Computed values

We ran RPBE on rescaled PBEsol geometries on the H adatom on the (111) surface of aluminum (Al) [Fm-3m] (vicinal (332) face without reconstruction, 13.1 Å terraces separated by close-packed B ledges (triangular microfacets), one H per 8.5 Å of ledge, occupying an hcp hollow at the centre of the terrace and bonding to 3 terrace Al) (remark: not checked against measurements) and found that its relative energy ΔE with respect to the most favorable terrace site is 0.15 eV.